First-principles data

r2SCAN+U+rVV10 gives triclinic MnSb2F12 in P-1, #2 a magnetic moment of 0.00 μB per atom.